Simulation summary

crystal	case	theory	remark	result
clean Si(100)-p(2×2) surface with asymmetric dimers	Cl atom (bonded to Si of the surface; one of 2 alike) of reacted WCl5 (split into Cl3W (on Si) and 2 × Cl (on Si)), adsorbate coverage of 0.85 per nm²	r²SCAN+rVV10	other products may be lower	bond length Cl-Si (to the surface) 2.07 Å; height above the adsorbate-free surface's top heavy atom 1.7 Å
adsorbate-free Co (0001) facet	Cl atom (in Cl3Si; bonded to Si, and to Co of the surface; one of 2 alike) of the adsorbed product of the step SiCl4 → SiCl3* + Cl*, adsorbate coverage of 1.19 per nm²	r²SCAN+rVV10	the product may have lower forms	bond length Cl-Si 2.16 Å; bond length Cl-Co (to the surface) 2.52 Å; height above the adsorbate-free surface's top heavy atom 2.6 Å
buckled-dimer Si0.5Ge0.5(100)p(2×2) surface without adsorbates	Cl atom (bonded to Si of the surface; one of 2 alike) of reacted Cl2 (split into 2 × Cl (on Si)), adsorbate coverage of 0.82 per nm²	r²SCAN+rVV10	one random arrangement of the alloy; other products may be lower	bond length Cl-Si (to the surface) 2.09 Å; height above the adsorbate-free surface's top heavy atom 1.4 Å
pristine monoclinic HfO2(-111)	Cl atom (in Cl2Si; bonded to Si, and to Hf of the surface) of the adsorbed product of the step SiCl3* → SiCl2* + Cl* (earlier: Si2Cl6 dissociates at its bond to SiCl3; SiCl3 = trichlorosilyl), adsorbate coverage of 0.76 per nm²	r²SCAN+rVV10	the product may have lower forms	bond length Cl-Si 2.09 Å; bond length Cl-Hf (to the surface) 2.93 Å; height above the adsorbate-free surface's top heavy atom 1.4 Å
α-cristobalite SiO2(101) with 4.9 single silanols per nm²	Cl atom (in Cl2Si; bonded to Si; accepting an H bond from O; one of 2 alike) of the adsorbed product of the step O-H* + O-SiCl3* → (O)2SiCl2* + HCl (earlier: SiCl4 binds at O-H and loses Cl as HCl), coverage 0.61 per nm²	r²SCAN+rVV10	the product may have lower forms	bond length Cl-Si 2.04 Å; hydrogen-bond length from H to its acceptor (accepted from O) 2.39 Å; height above the adsorbate-free surface's top heavy atom 2.0 Å